[r2SCAN+rVV10] Sr5Sn2Bi [I4/mcm], (101) surface (remark: perhaps lowered by a distortion): surface energy per unit area = 0.7 J/m²
[r2SCAN+rVV10] SnGe2O6 [Pbcn]: volume per atom = 10 Å³ per atom
[r2SCAN+rVV10] CuInSnSe4(103) slab [I-4] (remark: may be polar): surface energy per unit area = 0.6 J/m²
[r2SCANh] ordered Mg0.9375Zn0.0625Ge0.5Si0.5N2 [P1]: ΔHf = -1.0 eV/atom